## NH2/Mo(110), 1.12 nm² cell
rev-vdW-DF2 results
work function Φ at 7.1 nm⁻²: 2.97 eV
q_Bader per adsorbate (average, 7.1 nm⁻²): -0.55 e
work function Φ at 8.0 nm⁻²: 2.81 eV
q_Bader per adsorbate (average, 8.0 nm⁻²): -0.55 e
work function Φ at 8.9 nm⁻²: 2.70 eV
q_Bader per adsorbate (average, 8.9 nm⁻²): -0.55 e

## hexagonal MoP (molybdenum phosphide) (P-6m2, no. 187), self-supporting film (orientation (10-10), thickness 0.84 nm), 6 atomic layers, unlike faces with the top one P-terminated, with 9.7 N atoms/nm² adsorbed in an ordered layer on the top face
PBEsol on rescaled r2SCAN geometries results
remark: this method missed its lab check on elements' work functions
electron work function W, mean of the top and bottom sides: 4.68 eV

## pseudomorphic gold on vanadium (100), 3 monolayers
r2SCAN+rVV10 results
remark: the slab's magnetism may be an artefact
work function Φ: 5.12 eV
minimum first-layer–substrate V distance: 2.69 Å
Bader charge per atom in the first layer: -0.59 e
surface-layer spin moment per atom, magnitude, from Hirshfeld analysis: 0.00 μ_B
ε_d − E_F (top layer): -3.47 eV

## cubic intermetallic CoAl (Pm-3m, no. 221), self-supporting film (orientation (110), thickness 2.4 nm), 12 atomic layers
RPBE on rescaled PBEsol geometries results
remark: this method missed its lab check on elements' work functions
work function: 4.73 eV

## bare TiN(100), inhibitor layer of butanethiol (bound by BuSH → C4H9S* + ½ H2), 1.78 nm² cell, 0.6 molecules per nm²
r2SCAN+rVV10 results
work function Φ: 3.02 eV

## pseudomorphic Mo on V(100), 3 monolayers
r2SCAN+rVV10 results
remark: the slab's magnetism may be an artefact
work function Φ: 4.11 eV
minimum first-layer–substrate V distance: 2.61 Å
Bader charge per atom in the first layer: -0.36 e
surface-layer spin moment per atom, magnitude, from Hirshfeld analysis: 0.03 μ_B
ε_d − E_F (top layer): 0.01 eV

## cubic intermetallic NiAl (Pm-3m, no. 221), self-supporting film (orientation (111), thickness 0.74 nm), 9 atomic layers, both faces Al-terminated
RPBE on rescaled r2SCAN geometries results
remark: this method missed its lab check on elements' work functions
work function: 4.26 eV

## one V adatom on unsupported graphene with a four-atom hole (a C and its three first neighbours) whose 6 dangling bonds are each passivated by one H, where it lands, in a periodic sheet of 74 atoms
r2SCAN+rVV10 results
work function of the face carrying the atom: 3.74 eV

## cubic intermetallic RhAl (Pm-3m, no. 221), self-supporting film (orientation (110), thickness 0.63 nm), 3 atomic layers, with 8 O atoms/nm² adsorbed in an ordered layer on the top face
RPBE on rescaled r2SCAN geometries results
remark: this method missed its lab check on elements' work functions
electron work function W, mean of the top and bottom sides: 5.18 eV

## adlayer of iPr-dad on Co/Si-terminated CoSi2(110), 1.62 nm² cell, iPr-dad: 1,4-diisopropyl-1,4-diazabutadiene
rev-vdW-DF2 results
remark: a forced packing, past saturation
work function Φ at 3.1 nm⁻²: 3.27 eV
q_Bader per adsorbate (average, 3.1 nm⁻²): -1.50 e

## free-standing graphene with a trivacancy, in a periodic sheet of 69 atoms
r2SCAN+rVV10 results
work function: 4.80 eV

## (010) surface of NiSi (indexed in Pnma with b as the shortest axis), initially clean, following adsorption of 28.3 hydrogen atoms per nm², 1.13 nm² cell
rev-vdW-DF2//r2SCAN+rVV10 results
remark: a rebuilt layer, which a real surface needn't reach; the starting surface has a lower form
work function Φ: 4.66 eV
work function change upon surface modification: -0.21 eV

## Pt(111) surface carrying 7.5 adsorbed hydrogen atoms per nm², with no termination before adsorption, 0.80 nm² cell
rev-vdW-DF2//r2SCAN+rVV10 results
remark: r2SCAN+rVV10 missed its lab check on level shifts; r2SCAN+rVV10's magnetism here may be an artefact
work function Φ: 5.62 eV
work function change upon surface modification: -0.31 eV

## Cu(110) surface carrying 8.4 adsorbed iodine atoms per nm², with no termination before adsorption, 0.72 nm² cell
r2SCAN+rVV10 results
remark: a rebuilt layer, which a real surface needn't reach; this method missed its lab check on level shifts
work function Φ: 5.20 eV
work function change upon surface modification: 0.66 eV

## C6H6/Ru(10-11), 0.93 nm² cell
rev-vdW-DF2 results
work function Φ at 1.1 nm⁻²: 4.23 eV
q_Bader per adsorbate (average, 1.1 nm⁻²): -0.53 e
work function Φ at 2.2 nm⁻²: 3.78 eV
q_Bader per adsorbate (average, 2.2 nm⁻²): -0.55 e
work function Φ at 3.2 nm⁻²: 3.55 eV
q_Bader per adsorbate (average, 3.2 nm⁻²): -0.57 e

## CO-covered Al-terminated γ-TiAl(110), 1.37 nm² cell
rev-vdW-DF2 results
work function Φ at 10.2 nm⁻²: 5.42 eV
q_Bader per adsorbate (average, 10.2 nm⁻²): -1.06 e
work function Φ at 13.1 nm⁻²: 5.25 eV
q_Bader per adsorbate (average, 13.1 nm⁻²): -0.77 e
work function Φ at 16.1 nm⁻²: 5.17 eV
q_Bader per adsorbate (average, 16.1 nm⁻²): -0.71 e